Computed values

Zn substituting for Sn (9-fold site) in Sr3Ga2Sn3 in P21/m (1 in 12) was studied in r2SCAN+rVV10, where its substitution energy E_sub equals 0.9 eV.
Al2CaPo4 in I422, No. 97 was studied in PBEsol, where its calculated band gap equals 0.6 eV.